Calculated properties

formula  space group  case  functional  result  measured
monoclinic AlZnNOF₆  C2/m  -  a learned potential, harmonic, on a structure that the potential relaxed and DFT didn't  lowest Γ-point optical phonon frequency from a machine-learned potential (negative if imaginary) 39 cm-1; ML-potential frequency of the top Gamma-point phonon excluding the LO shift 2333 cm-1; lowest phonon frequency at cell-doubling wavevectors from a machine-learning potential (negative if imaginary) -39 cm-1; imaginary soft-mode frequency from an ML potential (most negative value, 0 if none) -39 cm-1; phonon ω_max (MLIP) 2338 cm-1  -
monoclinic ordered La₂NiZr₀.₅Ti₀.₅O₆  P2₁/m  -  a learned potential, harmonic, on a structure that the potential relaxed and DFT didn't  lowest Γ-point optical phonon frequency from a machine-learned potential (negative if imaginary) 76 cm-1; ML-potential frequency of the top Gamma-point phonon excluding the LO shift 776 cm-1; lowest phonon frequency at cell-doubling wavevectors from a machine-learning potential (negative if imaginary) 40 cm-1; imaginary soft-mode frequency from an ML potential (most negative value, 0 if none) 0 cm-1; phonon ω_max (MLIP) 777 cm-1; average phonon frequency from a machine-learning interatomic potential 317 cm-1  -
CuGa4  I4/mmm  -  a learned potential, harmonic, on a structure that the potential relaxed and DFT didn't  lowest Γ-point optical phonon frequency from a machine-learned potential (negative if imaginary) 27 cm-1; ML-potential frequency of the top Gamma-point phonon excluding the LO shift 252 cm-1; lowest phonon frequency at cell-doubling wavevectors from a machine-learning potential (negative if imaginary) 23 cm-1; imaginary soft-mode frequency from an ML potential (most negative value, 0 if none) 0 cm-1; phonon ω_max (MLIP) 252 cm-1; average phonon frequency from a machine-learning interatomic potential 126 cm-1  -
orthorhombic Cu₄Y₃Ba  Pmmm  element: Ba  a learned potential, harmonic, on a structure that the potential relaxed and DFT didn't  lowest Γ-point optical phonon frequency from a machine-learned potential (negative if imaginary) 30 cm-1; ML-potential frequency of the top Gamma-point phonon excluding the LO shift 235 cm-1; lowest phonon frequency at cell-doubling wavevectors from a machine-learning potential (negative if imaginary) 10 cm-1; imaginary soft-mode frequency from an ML potential (most negative value, 0 if none) 0 cm-1; phonon ω_max (MLIP) 243 cm-1; average phonon frequency from a machine-learning interatomic potential 117 cm-1  -
cubic AuNaGe₂Cl₆  Pa3̄  -  a learned potential, harmonic, on a structure that the potential relaxed and DFT didn't  lowest Γ-point optical phonon frequency from a machine-learned potential (negative if imaginary) 15 cm-1; ML-potential frequency of the top Gamma-point phonon excluding the LO shift 406 cm-1; lowest phonon frequency at cell-doubling wavevectors from a machine-learning potential (negative if imaginary) 19 cm-1; imaginary soft-mode frequency from an ML potential (most negative value, 0 if none) 0 cm-1; phonon ω_max (MLIP) 407 cm-1; average phonon frequency from a machine-learning interatomic potential 165 cm-1  -
orthorhombic Mn₂Mo₄Si₅  Ibam  -  a learned potential, harmonic, on a structure that the potential relaxed and DFT didn't  lowest Γ-point optical phonon frequency from a machine-learned potential (negative if imaginary) 120 cm-1; ML-potential frequency of the top Gamma-point phonon excluding the LO shift 486 cm-1; lowest phonon frequency at cell-doubling wavevectors from a machine-learning potential (negative if imaginary) 72 cm-1; imaginary soft-mode frequency from an ML potential (most negative value, 0 if none) 0 cm-1; phonon ω_max (MLIP) 489 cm-1; average phonon frequency from a machine-learning interatomic potential 258 cm-1  -
GaTi₂N MAX phase  -  element: Ga  a learned potential, harmonic, on a structure that the potential relaxed and DFT didn't  lowest Γ-point optical phonon frequency from a machine-learned potential (negative if imaginary) 98 cm-1; ML-potential frequency of the top Gamma-point phonon excluding the LO shift 617 cm-1; lowest phonon frequency at cell-doubling wavevectors from a machine-learning potential (negative if imaginary) 58 cm-1; imaginary soft-mode frequency from an ML potential (most negative value, 0 if none) 0 cm-1; phonon ω_max (MLIP) 628 cm-1; average phonon frequency from a machine-learning interatomic potential 322 cm-1  -
monoclinic NbCsO₂F₂  Pc  -  a learned potential, harmonic, on a structure that the potential relaxed and DFT didn't  lowest Γ-point optical phonon frequency from a machine-learned potential (negative if imaginary) 53 cm-1; ML-potential frequency of the top Gamma-point phonon excluding the LO shift 921 cm-1; lowest phonon frequency at cell-doubling wavevectors from a machine-learning potential (negative if imaginary) -22 cm-1; imaginary soft-mode frequency from an ML potential (most negative value, 0 if none) -22 cm-1; phonon ω_max (MLIP) 973 cm-1  -
rhombohedral BeY₆I₁₂  R3̄  -  a learned potential, harmonic, on a structure that the potential relaxed and DFT didn't  lowest Γ-point optical phonon frequency from a machine-learned potential (negative if imaginary) 37 cm-1; ML-potential frequency of the top Gamma-point phonon excluding the LO shift 477 cm-1; lowest phonon frequency at cell-doubling wavevectors from a machine-learning potential (negative if imaginary) 24 cm-1; imaginary soft-mode frequency from an ML potential (most negative value, 0 if none) 0 cm-1; phonon ω_max (MLIP) 490 cm-1; average phonon frequency from a machine-learning interatomic potential 115 cm-1  -
tetragonal Zn₁₂Y  I4/mmm  element: Y  a learned potential, harmonic, on a structure that the potential relaxed and DFT didn't  lowest Γ-point optical phonon frequency from a machine-learned potential (negative if imaginary) 69 cm-1; ML-potential frequency of the top Gamma-point phonon excluding the LO shift 258 cm-1; lowest phonon frequency at cell-doubling wavevectors from a machine-learning potential (negative if imaginary) 52 cm-1; imaginary soft-mode frequency from an ML potential (most negative value, 0 if none) 0 cm-1; phonon ω_max (MLIP) 277 cm-1; average phonon frequency from a machine-learning interatomic potential 133 cm-1  -
cubic Sn₃Ag  Pm3̄m  -  a learned potential, harmonic, on a structure that the potential relaxed and DFT didn't  lowest Γ-point optical phonon frequency from a machine-learned potential (negative if imaginary) 33 cm-1; ML-potential frequency of the top Gamma-point phonon excluding the LO shift 107 cm-1; lowest phonon frequency at cell-doubling wavevectors from a machine-learning potential (negative if imaginary) -32 cm-1; imaginary soft-mode frequency from an ML potential (most negative value, 0 if none) -32 cm-1; phonon ω_max (MLIP) 131 cm-1  -
tetragonal Ga₃CdY  I4̄m2  element: Y  a learned potential, harmonic, on a structure that the potential relaxed and DFT didn't  lowest Γ-point optical phonon frequency from a machine-learned potential (negative if imaginary) 43 cm-1; ML-potential frequency of the top Gamma-point phonon excluding the LO shift 263 cm-1; lowest phonon frequency at cell-doubling wavevectors from a machine-learning potential (negative if imaginary) 29 cm-1; imaginary soft-mode frequency from an ML potential (most negative value, 0 if none) 0 cm-1; phonon ω_max (MLIP) 265 cm-1; average phonon frequency from a machine-learning interatomic potential 125 cm-1  -
trigonal Al₇Zr₁₁  P3̄1m  -  a learned potential, harmonic, on a structure that the potential relaxed and DFT didn't  lowest Γ-point optical phonon frequency from a machine-learned potential (negative if imaginary) 80 cm-1; ML-potential frequency of the top Gamma-point phonon excluding the LO shift 305 cm-1; lowest phonon frequency at cell-doubling wavevectors from a machine-learning potential (negative if imaginary) 52 cm-1; imaginary soft-mode frequency from an ML potential (most negative value, 0 if none) 0 cm-1; phonon ω_max (MLIP) 308 cm-1; average phonon frequency from a machine-learning interatomic potential 191 cm-1  -
triclinic WMgO₄  P1̄  -  a learned potential, harmonic, on a structure that the potential relaxed and DFT didn't  lowest Γ-point optical phonon frequency from a machine-learned potential (negative if imaginary) 88 cm-1; ML-potential frequency of the top Gamma-point phonon excluding the LO shift 976 cm-1; lowest phonon frequency at cell-doubling wavevectors from a machine-learning potential (negative if imaginary) 47 cm-1; imaginary soft-mode frequency from an ML potential (most negative value, 0 if none) 0 cm-1; phonon ω_max (MLIP) 1054 cm-1; average phonon frequency from a machine-learning interatomic potential 411 cm-1  WMgO4 (wolframite, P2/c): highest zone-centre phonon = 916.8 cm⁻¹ (highest Raman-active mode (Ag); infrared modes not listed, Raman spectroscopy)
VO2F  Pmma  -  a learned potential, harmonic, on a structure that the potential relaxed and DFT didn't  lowest Γ-point optical phonon frequency from a machine-learned potential (negative if imaginary) -453 cm-1; ML-potential frequency of the top Gamma-point phonon excluding the LO shift 1027 cm-1; lowest phonon frequency at cell-doubling wavevectors from a machine-learning potential (negative if imaginary) -457 cm-1; imaginary soft-mode frequency from an ML potential (most negative value, 0 if none) -457 cm-1; phonon ω_max (MLIP) 1130 cm-1  -
W2Si3O12  C2/c  -  a learned potential, harmonic, on a structure that the potential relaxed and DFT didn't  lowest Γ-point optical phonon frequency from a machine-learned potential (negative if imaginary) 80 cm-1; ML-potential frequency of the top Gamma-point phonon excluding the LO shift 1190 cm-1; lowest phonon frequency at cell-doubling wavevectors from a machine-learning potential (negative if imaginary) 36 cm-1; imaginary soft-mode frequency from an ML potential (most negative value, 0 if none) 0 cm-1; phonon ω_max (MLIP) 1206 cm-1; average phonon frequency from a machine-learning interatomic potential 502 cm-1  -
orthorhombic NbCrO₄  Cmmm  -  a learned potential, harmonic, on a structure that the potential relaxed and DFT didn't  lowest Γ-point optical phonon frequency from a machine-learned potential (negative if imaginary) -106 cm-1; ML-potential frequency of the top Gamma-point phonon excluding the LO shift 824 cm-1; lowest phonon frequency at cell-doubling wavevectors from a machine-learning potential (negative if imaginary) -95 cm-1; imaginary soft-mode frequency from an ML potential (most negative value, 0 if none) -106 cm-1; phonon ω_max (MLIP) 834 cm-1  -
Cs2CdGeI6  Fm-3m  at: L  a learned potential, harmonic, on a structure that the potential relaxed and DFT didn't  lowest Γ-point optical phonon frequency from a machine-learned potential (negative if imaginary) -17 cm-1; ML-potential frequency of the top Gamma-point phonon excluding the LO shift 136 cm-1; lowest phonon frequency at cell-doubling wavevectors from a machine-learning potential (negative if imaginary) -26 cm-1; imaginary soft-mode frequency from an ML potential (most negative value, 0 if none) -26 cm-1; phonon ω_max (MLIP) 155 cm-1; lowest phonon at L (negative if imaginary) by a learned potential -26 cm⁻¹  -
orthorhombic SnMgAsP  I2₁2₁2₁  -  a learned potential, harmonic, on a structure that the potential relaxed and DFT didn't  lowest Γ-point optical phonon frequency from a machine-learned potential (negative if imaginary) 77 cm-1; ML-potential frequency of the top Gamma-point phonon excluding the LO shift 351 cm-1; lowest phonon frequency at cell-doubling wavevectors from a machine-learning potential (negative if imaginary) 51 cm-1; imaginary soft-mode frequency from an ML potential (most negative value, 0 if none) 0 cm-1; phonon ω_max (MLIP) 382 cm-1; average phonon frequency from a machine-learning interatomic potential 208 cm-1  -
rhombohedral WHf₂B₆  R3̄m  -  a learned potential, harmonic, on a structure that the potential relaxed and DFT didn't  lowest Γ-point optical phonon frequency from a machine-learned potential (negative if imaginary) 125 cm-1; ML-potential frequency of the top Gamma-point phonon excluding the LO shift 827 cm-1; lowest phonon frequency at cell-doubling wavevectors from a machine-learning potential (negative if imaginary) 101 cm-1; imaginary soft-mode frequency from an ML potential (most negative value, 0 if none) 0 cm-1; phonon ω_max (MLIP) 846 cm-1; average phonon frequency from a machine-learning interatomic potential 469 cm-1  -
trigonal Al₃LiNa₈F₁₈  P3  -  a learned potential, harmonic, on a structure that the potential relaxed and DFT didn't  lowest Γ-point optical phonon frequency from a machine-learned potential (negative if imaginary) 62 cm-1; ML-potential frequency of the top Gamma-point phonon excluding the LO shift 692 cm-1; lowest phonon frequency at cell-doubling wavevectors from a machine-learning potential (negative if imaginary) 33 cm-1; imaginary soft-mode frequency from an ML potential (most negative value, 0 if none) 0 cm-1; phonon ω_max (MLIP) 693 cm-1; average phonon frequency from a machine-learning interatomic potential 297 cm-1  -
rhombohedral Al₄AgNa₁₁F₂₄  R3  -  a learned potential, harmonic, on a structure that the potential relaxed and DFT didn't  lowest Γ-point optical phonon frequency from a machine-learned potential (negative if imaginary) 60 cm-1; ML-potential frequency of the top Gamma-point phonon excluding the LO shift 635 cm-1; lowest phonon frequency at cell-doubling wavevectors from a machine-learning potential (negative if imaginary) 47 cm-1; imaginary soft-mode frequency from an ML potential (most negative value, 0 if none) 0 cm-1; phonon ω_max (MLIP) 682 cm-1; average phonon frequency from a machine-learning interatomic potential 289 cm-1  -
HfW2B4  Immm  -  a learned potential, harmonic, on a structure that the potential relaxed and DFT didn't  lowest Γ-point optical phonon frequency from a machine-learned potential (negative if imaginary) 145 cm-1; ML-potential frequency of the top Gamma-point phonon excluding the LO shift 714 cm-1; lowest phonon frequency at cell-doubling wavevectors from a machine-learning potential (negative if imaginary) -38 cm-1; imaginary soft-mode frequency from an ML potential (most negative value, 0 if none) -38 cm-1; phonon ω_max (MLIP) 753 cm-1  -
tetragonal La₂BaN₆  I4/mmm  -  a learned potential, harmonic, on a structure that the potential relaxed and DFT didn't  lowest Γ-point optical phonon frequency from a machine-learned potential (negative if imaginary) 65 cm-1; ML-potential frequency of the top Gamma-point phonon excluding the LO shift 1390 cm-1; lowest phonon frequency at cell-doubling wavevectors from a machine-learning potential (negative if imaginary) -21 cm-1; imaginary soft-mode frequency from an ML potential (most negative value, 0 if none) -21 cm-1; phonon ω_max (MLIP) 1390 cm-1  -
tetragonal Ni₂La₄O₉  P4₂/nnm  element: O  a learned potential, harmonic, on a structure that the potential relaxed and DFT didn't  lowest Γ-point optical phonon frequency from a machine-learned potential (negative if imaginary) -223 cm-1; ML-potential frequency of the top Gamma-point phonon excluding the LO shift 600 cm-1; lowest phonon frequency at cell-doubling wavevectors from a machine-learning potential (negative if imaginary) -286 cm-1; imaginary soft-mode frequency from an ML potential (most negative value, 0 if none) -286 cm-1; phonon ω_max (MLIP) 600 cm-1  -
Ca2Nb2O7  Ima2  -  a learned potential, harmonic, on a structure that the potential relaxed and DFT didn't  lowest Γ-point optical phonon frequency from a machine-learned potential (negative if imaginary) -46 cm-1; ML-potential frequency of the top Gamma-point phonon excluding the LO shift 940 cm-1; lowest phonon frequency at cell-doubling wavevectors from a machine-learning potential (negative if imaginary) -53 cm-1; imaginary soft-mode frequency from an ML potential (most negative value, 0 if none) -53 cm-1; phonon ω_max (MLIP) 953 cm-1  -
rhombohedral Pd₂Li  R3̄m  -  a learned potential, harmonic, on a structure that the potential relaxed and DFT didn't  lowest Γ-point optical phonon frequency from a machine-learned potential (negative if imaginary) 70 cm-1; ML-potential frequency of the top Gamma-point phonon excluding the LO shift 429 cm-1; lowest phonon frequency at cell-doubling wavevectors from a machine-learning potential (negative if imaginary) 33 cm-1; imaginary soft-mode frequency from an ML potential (most negative value, 0 if none) 0 cm-1; phonon ω_max (MLIP) 452 cm-1; average phonon frequency from a machine-learning interatomic potential 210 cm-1  -
NaCa2Ga2N2F  I4/mmm  -  a learned potential, harmonic, on a structure that the potential relaxed and DFT didn't  lowest Γ-point optical phonon frequency from a machine-learned potential (negative if imaginary) 92 cm-1; ML-potential frequency of the top Gamma-point phonon excluding the LO shift 702 cm-1; lowest phonon frequency at cell-doubling wavevectors from a machine-learning potential (negative if imaginary) 51 cm-1; imaginary soft-mode frequency from an ML potential (most negative value, 0 if none) 0 cm-1; phonon ω_max (MLIP) 705 cm-1; average phonon frequency from a machine-learning interatomic potential 254 cm-1  -
tetragonal Sc₃C₄  P4/m  -  a learned potential, harmonic, on a structure that the potential relaxed and DFT didn't  lowest Γ-point optical phonon frequency from a machine-learned potential (negative if imaginary) 68 cm-1; ML-potential frequency of the top Gamma-point phonon excluding the LO shift 1727 cm-1; lowest phonon frequency at cell-doubling wavevectors from a machine-learning potential (negative if imaginary) 39 cm-1; imaginary soft-mode frequency from an ML potential (most negative value, 0 if none) 0 cm-1; phonon ω_max (MLIP) 1728 cm-1; average phonon frequency from a machine-learning interatomic potential 444 cm-1  -
PbReO4F  P-1  -  a learned potential, harmonic, on a structure that the potential relaxed and DFT didn't  lowest Γ-point optical phonon frequency from a machine-learned potential (negative if imaginary) 25 cm-1; ML-potential frequency of the top Gamma-point phonon excluding the LO shift 1020 cm-1; lowest phonon frequency at cell-doubling wavevectors from a machine-learning potential (negative if imaginary) 7 cm-1; imaginary soft-mode frequency from an ML potential (most negative value, 0 if none) 0 cm-1; phonon ω_max (MLIP) 1021 cm-1; average phonon frequency from a machine-learning interatomic potential 326 cm-1  -
Hf2OsBeB  Pmc21  -  a learned potential, harmonic, on a structure that the potential relaxed and DFT didn't  lowest Γ-point optical phonon frequency from a machine-learned potential (negative if imaginary) 88 cm-1; ML-potential frequency of the top Gamma-point phonon excluding the LO shift 629 cm-1; lowest phonon frequency at cell-doubling wavevectors from a machine-learning potential (negative if imaginary) 79 cm-1; imaginary soft-mode frequency from an ML potential (most negative value, 0 if none) 0 cm-1; phonon ω_max (MLIP) 636 cm-1; average phonon frequency from a machine-learning interatomic potential 299 cm-1  -
TiTa2Te6  P-31m  -  a learned potential, harmonic, on a structure that the potential relaxed and DFT didn't  lowest Γ-point optical phonon frequency from a machine-learned potential (negative if imaginary) 58 cm-1; ML-potential frequency of the top Gamma-point phonon excluding the LO shift 270 cm-1; lowest phonon frequency at cell-doubling wavevectors from a machine-learning potential (negative if imaginary) 23 cm-1; imaginary soft-mode frequency from an ML potential (most negative value, 0 if none) -15 cm-1; phonon ω_max (MLIP) 273 cm-1  -